| Compound | Space group | System | Method | Remark | Result |
|---|---|---|---|---|---|
| cubic BP | - | Y_B | r2SCAN with HSE06 band edges | such peaks were too low in GaN | PL peak position for radiative electron capture by the +1 charge state 0.85 eV |
| t-Te | - | C_i | r2SCAN+rVV10 with HSE06 band edges | an unsure finite-size correction; a lower state may be missing; a charge may not be stable; such peaks were too low in GaN; this method missed its lab check on levels | PL peak position for radiative electron capture by the +1 charge state 0.23 eV |
| o-HfO2 | Pca21 | C_i | r2SCAN with HSE06 band edges | a lower state may be missing; a charge may not be stable; such peaks were too low in GaN | peak emission energy E_em for hole capture at charge +1 (if radiative) 1.59 eV |
| 3R-MoS2 | R3m | Fe_i | r2SCAN+rVV10 with HSE06 band edges | a lower state may be missing; a charge may not be stable; such peaks were too low in GaN | peak emission energy E_em for hole capture at charge 0 (if radiative) 0.64 eV |